Calculated properties

WSi (P213) was studied in r²SCAN, where its magnetic moment per atom equals 0.0 Bohr magnetons per atom.
Within r²SCAN+U, Y24Cu7TiO48 (P1, No. 1) (remark: the magnetic order is undecided) is found to have a magnetic moment per atom of 0.0 Bohr magnetons per atom.
ZrNiZn4 (Pmma) was studied in r²SCAN, where its magnetic moment per atom equals 0.0 Bohr magnetons per atom.
CrTi15N8 (Imm2, No. 44) was studied in r²SCAN, where its magnetic moment per atom equals 0.0 Bohr magnetons per atom.
Ti2SnO6 (Pnnm, No. 58) was studied in r²SCAN, where its magnetic moment per atom equals 0.0 Bohr magnetons per atom.
NbMo2Re (F-43m, No. 216) was studied in r²SCAN, where its magnetic moment per atom equals 0.0 Bohr magnetons per atom.
ScNiGa5 (P4/mmm, No. 123) was studied in r²SCAN+rVV10, where its magnetic moment per atom equals 0.0 Bohr magnetons per atom.
Within r²SCAN, Bi15Mg32SbO72 (P3, No. 143) is found to have a magnetic moment per atom of 0.0 Bohr magnetons per atom.